crystal, symmetry, case, functional, dNN(K–Se) at q = 0 [Å], displacement of K from the lattice site in charge state 0 [Å], dNN(K–Se) at q = -2 [Å], displacement of K from the lattice site in charge state -2 [Å]
As2Se3, C2/m, "K on As's site, on the 4i site with 3 Se neighbours at a mean 2.47 Å", DD-RSH-CAM, 3.09, 0.53, 3.08, 0.77